Simulation summary

When ordered Si₀.₂₅Ge₀.₇₅O₂ (Immm) is calculated with GGA-PBEsol, the lattice constant a is 5.674 Å, the cell length b is 6.167 Å, the c lattice constant is 6.188 Å, the density is 5.736 g/cm3 and the mean nearest-neighbour distance is 1.831 Å.
We ran GGA-PBE on dicobalt boride (Co₂B) (I4/mcm) (+3% equibiaxial strain in (001)) (remark: doubtful) and found that its strain energy is 20.11 meV per atom.
When N₅Sb₃ (Cmcm) (uniaxial [001] strain of +2.4%, laterally clamped) is calculated with GGA-PBEsol, the strain energy is 7.177 meV per atom and the uniaxial stress σ (positive in tension) is 6.840 GPa.
We ran GGA-PBEsol on HgPbSe₂ (P4/mmm) and found that its volume is 25.6 A^3/atom.